First-principles data

With rev-vdW-DF2, we obtain for Cu(111) with adsorbed CHCCHCHCHC (remark: this method missed its lab check) a formation energy (against CH4(g) and H2(g)) of 8.74 eV.

With DFT (r2SCAN), we obtain for an interstitial O2 molecule in amorphous In-Ga-Zn oxide (In:Ga:Zn = 3:1:1) (site next to a void, relaxing at q = 0 to triplet O2 with no O–metal bonds, Fermi level at the CBM, referenced to gas-phase O2) (remark: a learned potential made the glass; not checked against measurements, and a related check on crystals missed; without dispersion; one site in one model) a formation energy (charge 0) of 0.60 eV, a formation energy (charge -1) of 0.22 eV and a formation energy (charge -2) of 0.26 eV.

Calculations on substitutional N at the O site in amorphous InGaZnO4 (n-type limit (EF at the CBM), ½N2 and ½O2 reservoirs, O site with pre-defect bonds Ga–O 1.88 and 1.96 Å, Zn–O 2.08 Å, In–O 2.28 Å) with HISS (remark: a learned potential made the glass; not checked against measurements, and a related check on crystals missed; a single hole may be bound too weakly; one site in one model) yield a formation energy (charge 0) of 5.02 eV.

Calculations on O_i in a-In-Ga-Zn-O (In:Ga:Zn = 1:1:4) (at a site where it rests at charge 0 as a peroxide ion, with O bonded to Zn at 2.02 Å, Zn at 2.06 Å, In at 2.62 Å, and O bonded to Zn at 2.03 Å, Zn at 2.05 Å, Zn at 2.10 Å, Fermi level at the conduction band minimum, against ½O2) with DD-PBE0 (remark: a learned potential made the glass; not checked against measurements, and a related check on crystals missed; one site in one model) yield a formation energy (charge 0) of 0.75 eV and a formation energy (charge -2) of -1.42 eV.